First-principles data

Ti(0001)-supported W5 cluster, most stable configuration found, no reaction with the surface / r²SCAN+rVV10 (remark: this method missed its lab check; the slab's magnetism may be an artefact) / binding energy per atom relative to isolated adatoms (positive = bound): 1.13 eV / detachment energy of one atom to an isolated adatom: 1.25 eV / formation energy per atom with respect to bulk metal: 1.74 eV / mean adsorption energy per atom relative to free atoms (positive = exothermic): 6.62 eV
Mn 4-atom cluster supported on TiN(111) with a complete NH layer occupying the next layer of N sites, most stable configuration found, no reaction with the surface / GGA-PBEsol (remark: the same calculation in r2SCAN+rVV10 missed its lab check; rests on an intact structure that is metastable against reacting with the surface; an idealized termination) / binding energy per atom relative to isolated adatoms (positive = bound): 0.24 eV / detachment energy of one atom to an isolated adatom: -0.37 eV / mean adsorption energy per atom relative to free atoms (positive = exothermic): 3.15 eV
Cu(100)-supported In3 cluster, most stable configuration found, no reaction with the surface / GGA-PBEsol (remark: the same calculation in r2SCAN+rVV10 missed its lab check) / binding energy per atom relative to isolated adatoms (positive = bound): 0.02 eV / detachment energy of one atom to an isolated adatom: 0.03 eV / mean adsorption energy per atom relative to free atoms (positive = exothermic): 3.15 eV
Bi_5 on monolayer h-BN, most stable configuration found, no reaction with the surface / rev-vdW-DF2 (remark: the same calculation in r2SCAN+rVV10 missed its lab check) / binding energy per atom relative to isolated adatoms (positive = bound): 2.03 eV / detachment energy of one atom to an isolated adatom: 1.46 eV / mean adsorption energy per atom relative to free atoms (positive = exothermic): 2.22 eV / fragmentation energy into adsorbed clusters of 3 and 2 atoms: 2.14 eV
clean m-HfO2(-111) surface with an adsorbed Co_6 cluster, most stable configuration found, no reaction with the surface / GGA-PBEsol (remark: the same calculation in r2SCAN+rVV10 missed its lab check; rests on an intact structure that is metastable against reacting with the surface; a cluster changed between flat and heaped in this method; the flat form isn't level) / binding energy per atom relative to isolated adatoms (positive = bound): 1.86 eV / detachment energy of one atom to an isolated adatom: 2.42 eV
Ru_2 cluster on monolayer MoSe2, most stable configuration found, no reaction with the surface / rev-vdW-DF2 (remark: the same calculation in r2SCAN+rVV10 missed its lab check; rests on an intact structure that is metastable against reacting with the surface; a cluster changed between flat and heaped in this method; the flat form isn't level) / binding energy per atom relative to isolated adatoms (positive = bound): 0.30 eV / detachment energy of one atom to an isolated adatom: 0.60 eV / formation energy per atom with respect to bulk metal: 4.06 eV / mean adsorption energy per atom relative to free atoms (positive = exothermic): 3.10 eV
Au_4 cluster on monolayer WSe2, most stable configuration found, no reaction with the surface / GGA-PBEsol (remark: the same calculation in r2SCAN+rVV10 missed its lab check) / binding energy per atom relative to isolated adatoms (positive = bound): 1.27 eV / detachment energy of one atom to an isolated adatom: 2.08 eV / formation energy per atom with respect to bulk metal: 1.45 eV / mean adsorption energy per atom relative to free atoms (positive = exothermic): 2.28 eV / fragmentation energy into adsorbed clusters of 2 and 2 atoms: 1.31 eV
a 6-atom Ir cluster on α-cristobalite SiO2(101) with 4.9 Si-CH3 per nm², lowest form found, unreacted with the surface / rev-vdW-DF2 (remark: the same calculation in r2SCAN+rVV10 missed its lab check; rests on an intact structure that is metastable against reacting with the surface) / binding energy per atom relative to isolated adatoms (positive = bound): 3.99 eV / detachment energy of one atom to an isolated adatom: 5.30 eV / formation energy per atom with respect to bulk metal: 3.26 eV / mean adsorption energy per atom relative to free atoms (positive = exothermic): 4.45 eV / fragmentation energy into adsorbed clusters of 4 and 2 atoms: 4.53 eV / fragmentation energy into adsorbed clusters of 3 and 3 atoms: 5.20 eV
Pt_4 cluster on hydroxylated α-Al2O3(0001) with 15.3 bridging OH groups per nm², most stable configuration found, no reaction with the surface / GGA-PBEsol (remark: the same calculation in r2SCAN+rVV10 missed its lab check) / binding energy per atom relative to isolated adatoms (positive = bound): 1.62 eV / formation energy per atom with respect to bulk metal: 2.59 eV / fragmentation energy into adsorbed clusters of 2 and 2 atoms: 3.07 eV
cluster of 4 copper atoms on a (100)-oriented Si0.5Ge0.5 substrate whose (2×1) surface is passivated with one H per dimer atom, most stable configuration found, no reaction with the surface / HSE06+D3(BJ)//r²SCAN+rVV10 (remark: the same calculation in r2SCAN+rVV10 missed its lab check; an atom lies within the surface; includes the cost of raising sunken adatoms to the surface; rests on an intact structure that is metastable against reacting with the surface; the flat form isn't level) / binding energy per atom relative to isolated adatoms (positive = bound): 0.62 eV
Ti_4 cluster on monolayer MoS2, most stable configuration found, no reaction with the surface / rev-vdW-DF2 (remark: the same calculation in r2SCAN+rVV10 missed its lab check; rests on an intact structure that is metastable against reacting with the surface) / binding energy per atom relative to isolated adatoms (positive = bound): 1.23 eV / detachment energy of one atom to an isolated adatom: 0.80 eV / formation energy per atom with respect to bulk metal: 1.43 eV / mean adsorption energy per atom relative to free atoms (positive = exothermic): 3.95 eV / fragmentation energy into adsorbed clusters of 2 and 2 atoms: 2.36 eV
W(110)-supported Pt4 cluster, most stable configuration found, no reaction with the surface / r²SCAN+rVV10 (remark: this method missed its lab check) / binding energy per atom relative to isolated adatoms (positive = bound): 0.14 eV / detachment energy of one atom to an isolated adatom: 0.26 eV / formation energy per atom with respect to bulk metal: -0.92 eV / mean adsorption energy per atom relative to free atoms (positive = exothermic): 7.02 eV / fragmentation energy into adsorbed clusters of 2 and 2 atoms: 0.44 eV
a 6-atom Cu cluster on β-Si3N4(10-10) with 4.5 NH2 and 4.5 NH per nm², lowest form found, unreacted with the surface / r²SCAN+rVV10 (remark: this method missed its lab check; may include a change of the surface itself) / binding energy per atom relative to isolated adatoms (positive = bound): 1.41 eV / detachment energy of one atom to an isolated adatom: 1.99 eV
Mn_3/c-TaN(100) (clean surface, distorted cubic substrate), most stable configuration found, no reaction with the surface / RPBE (remark: the same calculation in r2SCAN+rVV10 missed its lab check; a much lower form may have been missed; rests on an intact structure that is metastable against reacting with the surface; a soft, vacancy-free slab, unlike the real crystal) / binding energy per atom relative to isolated adatoms (positive = bound): 0.49 eV / detachment energy of one atom to an isolated adatom: 0.72 eV / mean adsorption energy per atom relative to free atoms (positive = exothermic): 2.09 eV
a 3-atom Mo cluster on bare α-MoO3(010), lowest form found, unreacted with the surface / r²SCAN+rVV10 (remark: this method missed its lab check; an atom lies within the surface) / binding energy per atom relative to isolated adatoms (positive = bound): 0.27 eV / detachment energy of one atom to an isolated adatom: 0.08 eV / formation energy per atom with respect to bulk metal: 0.90 eV / mean adsorption energy per atom relative to free atoms (positive = exothermic): 5.09 eV
Sn_6 on Ru(0001)-(2×2)-O (0.25 ML, hcp sites), most stable configuration found, no reaction with the surface / r²SCAN+rVV10 (remark: this method missed its lab check; a larger cell may hold a lower, longer shape; the slab's magnetism may be an artefact) / binding energy per atom relative to isolated adatoms (positive = bound): 0.00 eV / detachment energy of one atom to an isolated adatom: -0.20 eV / mean adsorption energy per atom relative to free atoms (positive = exothermic): 4.26 eV / fragmentation energy into adsorbed clusters of 4 and 2 atoms: 0.14 eV / fragmentation energy into adsorbed clusters of 3 and 3 atoms: -0.63 eV
a 3-atom Co cluster on monolayer WS2, lowest form found, unreacted with the surface / rev-vdW-DF2 (remark: the same calculation in r2SCAN+rVV10 missed its lab check; rests on an intact structure that is metastable against reacting with the surface) / binding energy per atom relative to isolated adatoms (positive = bound): 0.49 eV / detachment energy of one atom to an isolated adatom: 0.93 eV / formation energy per atom with respect to bulk metal: 2.17 eV / mean adsorption energy per atom relative to free atoms (positive = exothermic): 3.00 eV
Ru6 cluster adsorbed on clean IrO2(110), most stable configuration found, no reaction with the surface / r²SCAN+rVV10 (remark: this method missed its lab check; may include a change of the surface itself; the thin slab distorts) / binding energy per atom relative to isolated adatoms (positive = bound): 1.11 eV / detachment energy of one atom to an isolated adatom: 1.17 eV
cluster of 6 copper atoms on a bare (10-10)-oriented wurtzite ZnO substrate, most stable configuration found, no reaction with the surface / GGA-PBEsol (remark: the same calculation in r2SCAN+rVV10 missed its lab check) / binding energy per atom relative to isolated adatoms (positive = bound): 1.07 eV / detachment energy of one atom to an isolated adatom: 1.47 eV / formation energy per atom with respect to bulk metal: 1.08 eV / mean adsorption energy per atom relative to free atoms (positive = exothermic): 2.99 eV / fragmentation energy into adsorbed clusters of 4 and 2 atoms: 1.45 eV / fragmentation energy into adsorbed clusters of 3 and 3 atoms: 1.55 eV
1T-SnS2-monolayer-supported Co2 cluster, putative ground state, reactive adsorption included / HSE06+D3(BJ)//r²SCAN+rVV10 (remark: the same calculation in r2SCAN+rVV10 missed its lab check; it reacts with the surface, and a lower structure may well be missing) / binding energy per atom relative to isolated adatoms (positive = bound): 0.10 eV / mean adsorption energy per atom relative to free atoms (positive = exothermic): 3.09 eV
Ag_3/β-Mo2N(001) (bare surface), most stable configuration found, no reaction with the surface / RPBE (remark: the same calculation in r2SCAN+rVV10 missed its lab check) / binding energy per atom relative to isolated adatoms (positive = bound): -0.10 eV / formation energy per atom with respect to bulk metal: 0.16 eV / mean adsorption energy per atom relative to free atoms (positive = exothermic): 1.86 eV
a 6-atom Sb cluster on graphene, lowest form found, unreacted with the surface / GGA-PBEsol (remark: the same calculation in r2SCAN+rVV10 missed its lab check) / binding energy per atom relative to isolated adatoms (positive = bound): 2.56 eV / detachment energy of one atom to an isolated adatom: 3.16 eV / mean adsorption energy per atom relative to free atoms (positive = exothermic): 2.60 eV / fragmentation energy into adsorbed clusters of 4 and 2 atoms: 1.42 eV / fragmentation energy into adsorbed clusters of 3 and 3 atoms: 3.11 eV
a 6-atom Mo cluster on bare WC(0001), ending in W, lowest form found, unreacted with the surface / RPBE (remark: the same calculation in r2SCAN+rVV10 missed its lab check; a larger cell may hold a lower, longer shape) / binding energy per atom relative to isolated adatoms (positive = bound): 0.45 eV / detachment energy of one atom to an isolated adatom: 0.64 eV / formation energy per atom with respect to bulk metal: 0.83 eV / mean adsorption energy per atom relative to free atoms (positive = exothermic): 4.82 eV / fragmentation energy into adsorbed clusters of 4 and 2 atoms: 0.69 eV / fragmentation energy into adsorbed clusters of 3 and 3 atoms: 1.17 eV
Pd6 cluster adsorbed on clean GaN(10-10), most stable configuration found, no reaction with the surface / GGA-PBEsol (remark: the same calculation in r2SCAN+rVV10 missed its lab check; a larger cell may hold a lower, longer shape) / binding energy per atom relative to isolated adatoms (positive = bound): 0.66 eV / detachment energy of one atom to an isolated adatom: 0.89 eV / formation energy per atom with respect to bulk metal: 0.91 eV / mean adsorption energy per atom relative to free atoms (positive = exothermic): 3.53 eV / fragmentation energy into adsorbed clusters of 4 and 2 atoms: 1.76 eV / fragmentation energy into adsorbed clusters of 3 and 3 atoms: 1.84 eV